First-principles data

* diffusion of the Mo vacancy along the coincidence interface of tetragonal MoSi2(110) with Ru(0001), 7:19 coincidence cell, rotation angle 4.2°, Ru strained by 1.6% and 1.3%: RPBE (remark: the same calculation in r2SCAN missed its lab check; an idealized interface) ΔE_seg (reference: same defect in bulk MoSi2, negative = segregation favored) -1.53 eV
* out-diffusion of H at the tetragonal WSi2(112) surface with Si termination, θ_H = 1.2 atoms/nm², lowest minimum 2.15–4.3 Å deep → lowest subsurface minimum ≤ 2.15 Å deep, tunneling excluded: rev-vdW-DF2 + harmonic transition-state theory (remark: not checked against measurements) base-10 logarithm of the rate constant in s⁻¹ at 200 °C 12.7, base-10 logarithm of the rate constant in s⁻¹ at 300 °C 12.8, base-10 logarithm of the rate constant in s⁻¹ at 400 °C 12.9
* OH-covered m-HfO2(-111) with 2.3 nm⁻² on-top and 2.3 nm⁻² bridge-bonded OH, after one-for-one Br-for-OH exchange of 3.1 OH nm⁻², 1.31 nm² slab cell: r2SCAN+rVV10 (remark: from a provisional projection) mean Br-Hf ICOHP for added Br bonded to 2 Hf -2.45 eV, ICOBI-derived mean bond order of Br–Hf bonds formed by added Br having 2 Hf in the first coordination shell 0.43
* InGaZnO4 (amorphous), O atom (bonded to 2 In and 1 Ga; 3.02 Å from the defect) at an O vacancy holding one H (charge -1; as H on metal; the missing O was bonded to 2 Ga and 1 Zn; nearest metals Ga at 1.6 Å, Zn at 1.6 Å, Ga at 1.9 Å, Zn at 3.6 Å and Ga at 3.8 Å): HSE06 on r2SCAN geometries (remark: such values missed their lab check; a learned potential made the glass; metals trap two of the electrons, and in HSE06 such forms are almost never as stable as charge +1; includes a lasting rearrangement of the glass) ¹⁷O NMR quadrupolar coupling parameter C_Q 4.59 MHz
* beta-gallium sesquioxide, complex formed by a carbon-for-oxygen substitution and a carbon-for-oxygen substitution, charge -2, at a 3-fold site of O, Ci but nearly C2h symmetry, local vibrational mode: the 3rd highest of 3, shared by the defect's C and C: r2SCAN (remark: may lie within the host's longitudinal optical band) kinetic energy distribution (KED) fraction for one of the two C atoms in the defect 0.44, mode kinetic energy fraction on the second of the defect's two C atoms 0.44
* aqueous cleavage of the Si-O bond of Si(CH=CH2)(OH)2-OSiH3 (a cluster model of a low-k film or a silane's monolayer) by HF2⁻, extra explicit waters: 3, etchant: 1 M, mechanism: associative: LC-ωPBE-D3(BJ)/SMD//B3LYP-D4 (remark: this method missed its lab check) activation free energy at 25 °C (largest rise from the reactants or any earlier minimum) 57.3 kJ mol⁻¹, base-10 logarithm of the per-bond Eyring rate in s⁻¹ at 25 °C and an etchant concentration of 1 mol L⁻¹ 2.8
* the gas-phase reaction ScBr → Sc + Br: r2SCAN-D4//PBE0-D3(BJ) (remark: not checked against measurements; a ground state's spin is unsure) bond dissociation enthalpy (BDE) at 298 K 415.2 kJ mol⁻¹
* COOH(a) → CO2(a) + H(a) on NiAl(110)-Al/Ni: r2SCAN+rVV10//rev-vdW-DF2 (remark: the same calculation in rev-vdW-DF2 missed its lab check) activation energy from the adsorbed reactant 0.95 eV
* bare W(110), inhibitor layer of butyltrihydroxysilane (bound by Si(nBu)(OH)3 → SiC4H11O3* + ½ H2), 1.48 nm² cell: r2SCAN+rVV10 (remark: this method missed its lab check on layers' densities and losses) incremental reaction energy per molecule from 0 to 0.7 molecules per nm² -2.56 eV, incremental reaction energy per molecule from 0.7 to 1.3 molecules per nm² -2.76 eV, incremental reaction energy per molecule from 1.3 to 2 molecules per nm² -2.70 eV, incremental reaction energy per molecule from 2 to 2.7 molecules per nm² -2.70 eV, incremental reaction energy per molecule from 2.7 to 3.4 molecules per nm² -2.98 eV, incremental reaction energy per molecule from 3.4 to 4 molecules per nm² -3.35 eV
* unsupported (110) thin film of fluorite-structured CeO2 (Fm-3m) with 3 cation layers, clean slab: r2SCAN+rVV10 (remark: this method missed its lab check) expansion (+) or contraction (−) of the 1–2 cation layer spacing relative to bulk (numbering starts at the outermost layer, both faces averaged) -6.4 %
* AlI2* + CoCl2* → AlClI2* + CoCl* on CoAl(110) (Al/Co termination): r2SCAN+rVV10//rev-vdW-DF2 (remark: the same calculation in rev-vdW-DF2 missed its lab check; a bond is so stretched that an adsorbate may be little more than its pieces; the energy of spin polarization is rev-vdW-DF2's; close to its periodic image, so may depend on the cell's size; may be too high, as its change with spin is borrowed; only an estimate, as no saddle converged; the slab's lower magnetic state isn't used; further bonds break past the saddle) Ea relative to separately adsorbed reactants 0.00 eV
* O2 as a molecular interstitial in an amorphous oxide with cation composition In:Ga = 2:1, void-adjacent site where it sits as triplet O2 in charge state 0, neither O bonded to a metal: HSE06 (relaxed in HSE06) (remark: a learned potential made the glass; not checked against measurements, and a related check on crystals missed; one site in one model; includes a lasting rearrangement of the glass) E_CBM - E(0/2-) 0.23 eV
* rutile-phase TiO2 containing 1 Sr in place of Ti and 2 F in place of O per 8 formula units, minimum-energy arrangement among those tried, cell and ions relaxed to zero stress, Imm2: DD-PBE0 on r2SCAN+rVV10 geometries (remark: not checked against measurements) computed bandgap 4.30 eV
* TiN(001)/a-HfO2/TiN(001) stack with 5.2 extra O atoms per nm², Ti atom (bonded to 6 N at 1.74 to 2.55 Å; bonded to the added N; 0.3 Å outside the electrode's outer plane) at N on O's site (2.1 Å into the amorphous HfO2 from the electrode's outer plane) in a stack: r2SCAN ΔSCF (remark: atoms' shifts narrowly missed their lab check; one small model of the interface; the stack has a lower, rebuilt form) Ti 2p3/2 XPS peak position in binding energy (EF = 0, calibrated to one measured peak) 455.15 eV, EB(Ti 2p) − mean EB(Ti 2p, defect-free electrode interior) 0.09 eV
* the gas-phase addition RuO4 + CH3OH → RuO2(OHCH2O)(OH): PBE0-D3(BJ)//ωB97X-D3(BJ) (remark: not checked against measurements; spin-contaminated) ΔH‡ (298 K, singlet path, vs. separated reactants) 53.9 kJ mol⁻¹
* isolated neutral S–Rh atom pair, lowest-energy state found, with respect to the isolated atoms: scalar-relativistic r2SCAN (remark: not checked against measurements) interaction energy at a separation of 0.6 Å 751.8 eV, interaction energy at a separation of 0.7 Å 455.9 eV, interaction energy at a separation of 0.8 Å 279.9 eV, interaction energy at a separation of 0.9 Å 167.2 eV, interaction energy at a separation of 1 Å 99.16 eV, interaction energy at a separation of 1.1 Å 59.03 eV
* CoSi (cobalt monosilicide) (space group P213, #198), silicon-on-cobalt antisite: r2SCAN + defect scattering theory (remark: not checked against measurements; only the initial slope, as a whole at.% may add far less; may not be converged with the cell's size) residual resistivity per atomic percent in the dilute limit 2890 μΩ cm per at.%
* diamond (carbon), erbium substitutional, -1 charge state, 1 × 10²⁰ defects per cm³, excluding phonon scattering by free carriers: r2SCAN + T-matrix and Boltzmann transport (remark: this method missed its lab check on dopants that give free carriers) defect contribution to the mean phonon scattering rate at 4 THz 34 ns⁻¹, defect contribution to the mean phonon scattering rate at 6 THz 23 ns⁻¹, defect contribution to the mean phonon scattering rate at 8 THz 35 ns⁻¹, defect contribution to the mean phonon scattering rate at 12 THz 95 ns⁻¹, defect contribution to the mean phonon scattering rate at 16 THz 180 ns⁻¹, defect contribution to the mean phonon scattering rate at 24 THz 140 ns⁻¹
* Si (space group Fd-3m), interstitial Ag at the coherent twin boundary on (111), charge +1, relative to its lowest site in the bulk: PBEsol on rescaled r2SCAN geometries (VASP) (remark: not checked against measurements) site energy ΔE for 6-fold Si coordination, 0.0 Å from the central plane of the planar defect -0.187 eV
* wurtzite gallium mononitride (space group P63mc, #186), platinum-for-gallium substitution, charge 0, spin 3/2, about C3v symmetry, nucleus: Ga with 4 N at 1.93 to 1.95 Å, 3.2 Å from the atom with the most spin, mean of 3 alike: r2SCAN on HSE06 geometries (remark: the isotropic part lacks core polarization; in a test radical the isotropic part was over 25% off the all-electron value) isotropic hyperfine parameter a(⁶⁹Ga) -1.12 MHz, ⁶⁹Ga anisotropic hyperfine parameter b (A∥ = a + 2b) 0.91 MHz
* Nb (columbium) (space group Im-3m, #229), Ag on Nb's site at the 1/2⟨111⟩ edge dislocation, b = 1/2⟨111⟩, line direction ⟨112⟩, slip plane (110), defect spacing of 8.0 Å along the line: r2SCAN on PBEsol geometries (remark: this method missed its lab check in other metals) segregation energy to the dislocation, sign chosen so that positive means attraction 0.06 eV
* TiC (space group Fm-3m), B migration by the interstitial mechanism, at the highest saddle for diffusion in three dimensions, B next to 2 C: r2SCAN shortest B-C interatomic distance 1.46 Å, shortest distance from B to any C site of the undistorted host lattice 1.53 Å, site-to-site distance d for the B jump 2.17 Å
* CHC* + O* → C2* + OH* on Pt(111): optB88-vdW//rev-vdW-DF2 (remark: not checked against measurements) reaction energy relative to isolated adsorbed species, without coadsorbate interactions 0.88 eV
* gas-phase insertion pathway from MoO2Br2 + SiF2 to MoO2(SiBrF2)Br: ωB97M-V//ωB97X-D3(BJ) (remark: this method missed its lab check on transition metals' reaction enthalpies; a species has a lower, rearranged form) enthalpy change from reactants to products at 298 K -89.3 kJ mol⁻¹, reaction Gibbs energy ΔrG at 100 °C and 1 bar -30.5 kJ mol⁻¹, reaction Gibbs energy ΔrG at 200 °C and 1 bar -13.8 kJ mol⁻¹, reaction Gibbs energy ΔrG at 300 °C and 1 bar 2.9 kJ mol⁻¹, reaction Gibbs energy ΔrG at 400 °C and 1 bar 19.5 kJ mol⁻¹